Calculated properties

Task: estimate the GGA-PBEsol result for ZrWAl₆ (C2/m, monoclinic) (biaxially strained by +2% in the (001) plane, cell otherwise fixed).
Answer: average nearest-neighbour interatomic distance 2.728 Å, minimum distance from W to its nearest neighbors 2.700 Å and distance from W to its farthest first-shell neighbor 2.940 Å

Task: estimate the GGA-PBEsol result for an isolated sheet of ordered W₀.₅Mo₀.₅Te₂ (biaxially strained in plane by +1%).
Answer: average nearest-neighbour interatomic distance 2.720 Å, height difference Δz between the highest and lowest atoms 3.595 Å, minimum distance from W to its nearest neighbors 2.722 Å and distance from W to its farthest first-shell neighbor 2.725 Å

Task: estimate the GGA-PBEsol result for LaLuSc₂O₆ (R32, rhombohedral) (at the lattice parameters of LaLuIn₂O₆).
Answer: average nearest-neighbour interatomic distance 2.152 Å and average distance from the Sc site to its 6 nearest neighbors 2.130 Å

Task: estimate the GGA-PBEsol result for AlB2P2As (Imm2) (-3% uniaxial strain along [010], other dimensions held).
Answer: average nearest-neighbour interatomic distance 2.060 Å, minimum distance from P to its nearest neighbors 1.998 Å and distance from P to its farthest first-shell neighbor 2.014 Å

Task: estimate the GGA-PBE result for ordered AlP₀.₅As₀.₅ (P-4m2, tetragonal) (applied [001]–[110] shear of +1.5%).
Answer: average nearest-neighbour interatomic distance 2.420 Å, minimum distance from As to its nearest neighbors 2.458 Å and distance from As to its farthest first-shell neighbor 2.469 Å

Q: What does DFT-LDA give for Ba₂FeTaO₆ (P4/mmm, tetragonal) (applied [001]–[110] shear of +1.5%)?
A: The average nearest-neighbour interatomic distance is 2.119 Å, the minimum distance from Ba to its nearest neighbors is 2.687 Å and the distance from Ba to its farthest first-shell neighbor is 2.975 Å.

Q: What does r²SCAN give for ordered YRe₂Si₀.₅Ge₀.₅C (Amm2, orthorhombic) (biaxially strained by -3.6% in the (001) plane, cell otherwise fixed)?
A: The average nearest-neighbour interatomic distance is 2.159 Å, the minimum distance from C to its nearest neighbors is 1.908 Å and the distance from C to its farthest first-shell neighbor is 1.917 Å.

Task: estimate the DFT-LDA result for α-Cr₂O₃ (applied [11-20]–[1-100] shear of +3.6%).
Answer: average nearest-neighbour interatomic distance 1.901 Å, minimum distance from Cr to its nearest neighbors 1.896 Å and distance from Cr to its farthest first-shell neighbor 1.980 Å